Calculations on RuNb3(PO4)6 (R3, rhombohedral) with r²SCAN yield an avg. Bader charge (Ru) of 1.81 e, an avg. Bader charge (Nb) of 3.03 e, an avg. Bader charge (P) of 3.91 e and an avg. Bader charge (O) of -1.43 e.

With r²SCAN+rVV10, we obtain for (NH4)2MoS4 (Pnma, orthorhombic) an avg. Bader charge (N) of -1.15 e, an avg. Bader charge (H) of 0.48 e, an avg. Bader charge (Mo) of 1.62 e and an avg. Bader charge (S) of -0.80 e.

Calculations on CaMg6Zn6 intermetallic (P6/mmm, hexagonal) with r²SCAN yield an avg. Bader charge (Ca) of 1.22 e, an avg. Bader charge (Mg) of 1.33 e and an avg. Bader charge (Zn) of -1.50 e.

Calculations on PdCuAl3 intermetallic (P3m1, trigonal) with r²SCAN yield an avg. Bader charge (Pd) of -3.12 e, an avg. Bader charge (Cu) of -1.75 e and an avg. Bader charge (Al) of 1.62 e.